DFT results

Calculations on the substitutional-interstitial Ru-N pair (Ru on the Cu site) in copper (Cu) in Fm-3m (108-site supercell, 4.08 Å apart, sharing 1 host neighbour, N beside 6 Cu) with RPBE on rescaled r²SCAN geometries (remark: not checked against measurements; may not be converged with the k-mesh) yield a binding energy (positive if they attract) of 0.026 eV.
Calculations on the Si–H complex (Si_Hf–H_i) in m-hafnia (charge 0, spin 1/2, about C1 symmetry, nucleus: O with 1 Si at 1.64 Å and 2 Hf at 2.11 to 2.21 Å, 1.64 Å from the atom with the most spin) with r²SCAN on HSE06 geometries (remark: this charge is never the stable one) yield a quadrupole coupling eQVzz/h of ¹⁷O of -3.03 MHz and a net spin on the atom (in its Voronoi cell) of 0.048 electrons.
With r²SCAN+rVV10//rev-vdW-DF2, we obtain for the reaction CHCHCHCHCCHC* + O* → CCHCHCHCCHC* + OH* on Ru(10-11) (remark: the same calculation in rev-vdW-DF2 missed its lab check) an activation barrier from the separately adsorbed reactants of 1.44 eV.
With DFT (r2SCAN), we obtain for a Zn atom (bonded to 4 O; to 5 O without the defect; 3.71 Å from the defect) at an O vacancy holding one H (charge +1; as H on metal; the missing O was bonded to 1 In, 1 Ga and 2 Zn; nearest metals Ga at 1.9 Å, In at 2.2 Å, Zn at 2.3 Å, Zn at 2.5 Å and Zn at 3.6 Å) in a-InGaZnO4 (cooling rate 270 K/ps) (remark: such values missed their lab check; a learned potential made the glass; includes a lasting rearrangement of the glass) a quadrupole coupling C_Q of ⁶⁷Zn of 21.2 MHz and a field-gradient asymmetry η of 0.76.
With DFT (PBEsol), we obtain for anion-doped polar o-HfO2 with 3.12% of the anion sites occupied by N and 1.56% of the O sites vacant as charge compensation ((111) film at 0% biaxial strain, Hf32O61N2 cell) (remark: not checked against measurements) a computed band gap (counting any defect levels) of 3.42 eV.
With r²SCAN-D4//ωB97X-D3(BJ), we obtain for the gas-phase dissociative electron attachment e⁻ + SiMe2(OEt) → SiMe(OEt)⁻ + CH3 (remark: not checked against measurements) a thermochemical threshold energy at 0 K of 2.00 eV.
Calculations on ferroelectric orthorhombic (Pca2_1) ZrO2 with 3.12% uncompensated oxygen vacancies (per O site) ((111) film at +2% biaxial strain, Zr32O62 cell, single domain, axis 1 the long one and 3 along the polarization as counted from fluorite) with DFT (r2SCAN) (remark: not checked against measurements) yield an elastic constant C44 of 78 GPa, an elastic constant C55 of 62 GPa and an elastic constant C66 of 102 GPa.
Calculations on interstitial Cu in amorphous Nb2O5 (Fermi level at mid-gap) with DFT (r2SCAN) (remark: not checked against measurements; a learned potential made the glass) yield a most stable charge state of 2 e.
With LAK on r²SCAN geometries, we obtain for a hydroxyl's H at interstitial H (charge +1) in amorphous oxide of In and Ga in the atomic ratio 3:1 (remark: such values missed their lab check, which had only other elements; a learned potential made the glass; some sites aren't minima in HSE06; some sites include a lasting rearrangement of the glass) a size of the quadrupole coupling C_Q of ²H (mean over 16 sites) of 0.231 MHz, a size of the quadrupole coupling C_Q of ²H (lowest of 16 sites) of 0.135 MHz, a size of the quadrupole coupling C_Q of ²H (highest of 16 sites) of 0.288 MHz, a scatter (1σ) of the size of the quadrupole coupling C_Q of ²H (over 16 sites) of 0.042 MHz, a size of the quadrupole coupling C_Q of ²H (mean over the 4 sites where its O is bonded to 2 In and 1 Ga) of 0.213 MHz and a size of the quadrupole coupling C_Q of ²H (mean over the 9 sites where its O is bonded to 3 In) of 0.229 MHz.
With optB88-vdW//rev-vdW-DF2, we obtain for Al(hfac)(CH3)2 adsorbed on Rh(211) (hfac: hexafluoroacetylacetonate) (remark: the same calculation in rev-vdW-DF2 missed its lab check on binding energies; some starts fell apart, so it may be short-lived) a harmonic free energy of adsorption at 10 Pa (200 °C) of -1.09 eV, a harmonic free energy of adsorption at 10 Pa (300 °C) of -0.77 eV and a harmonic free energy of adsorption at 10 Pa (400 °C) of -0.45 eV.
With DFT (r2SCAN), we obtain for an O atom (bonded to 1 In, 1 Ga and 1 Zn; 2.82 Å from the defect) at interstitial H (charge -1; as H on metal; nearest metals Ga at 1.6 Å, In at 2.2 Å, Ga at 3.0 Å, Zn at 3.0 Å and Ga at 3.3 Å) in amorphous In-Ga-Zn oxide (In:Ga:Zn = 2:3:1) (remark: not checked against measurements; a learned potential made the glass; usually not the lowest form at this charge; includes a lasting rearrangement of the glass; without the cell's charged background, about 0.2 eV higher per unit of positive charge; with the core hole its sign may differ) an initial-state O 1s binding-energy shift (relative to its element's mean in the defect-free film) of -0.17 eV and an initial-state O 1s binding-energy shift (relative to the same atom without the defect) of -0.19 eV.
With DFT (r2SCAN), we obtain for near-interfacial V_O in an amorphous Al2O3/InGaZn4O7 bilayer, both layers amorphous (0.2 Å into the amorphous Al2O3 from interface 1, total charge 0, reaction: the O vacancy + H2 → 2 H on its cations) (remark: one path at one site in one model; only H's modes are counted; not checked against measurements) a zero-point correction to the forward barrier (with hydrogen) of -0.056 eV, a zero-point correction to the forward barrier (with deuterium) of -0.040 eV, a zero-point correction to the reverse barrier (with hydrogen) of -0.037 eV, a zero-point correction to the reverse barrier (with deuterium) of -0.026 eV, a zero-point correction to the reaction energy (with hydrogen) of -0.019 eV and a zero-point correction to the reaction energy (with deuterium) of -0.014 eV.
With r²SCAN ΔSCF on r²SCAN+rVV10 geometries, we obtain for a surface Ru atom (bonded to 6 Al and 4 Ru, and to C and O of the adsorbate; 0.1 Å above the adsorbate-free surface's top heavy atom; one of 3 alike) beside intact adsorbed Mo(CO)6 on clean (110) surface of RuAl (coverage 1.00 per nm²) (remark: its lab check passed, but had no case like this; at best metastable, as a reacted form is lower) a core-level Ru 3d5/2 binding-energy shift (relative to the substrate's own line) of 0.28 eV, an initial-state part of the Ru 3d5/2 shift (relative to the substrate's own line) of 0.35 eV and a final-state (screening) part of the Ru 3d5/2 shift (relative to the substrate's own line) of -0.07 eV.
Calculations on Ir(CH2CHCH2)3 adsorbed on Ir(211) with rev-vdW-DF2 (remark: this method missed its lab check) yield an adsorption energy (negative if bound) of -5.52 eV and a formation energy (against Ir(s), CH4(g) and H2(g)) of 5.24 eV.
With CCSD(T)//ωB97X-D3(BJ), we obtain for the gas-phase ion-pair formation e⁻ + BH3(SMe2) → BH2(SMe2)⁺ + H⁻ + e⁻ (remark: not checked against measurements) a thermochemical threshold energy at 0 K of 9.16 eV.
With DFT (r2SCAN), we obtain for the Σ17 (530)[001] symmetric tilt boundary in bcc molybdenum containing oxygen impurities (interstitial, 1.15 solute atoms per nm²) a shortest O-Mo distance of 2.01 Å, a Bader charge of the O solute of -1.24 e and an expansion normal to the boundary, relative to the clean one of 0.06 Å.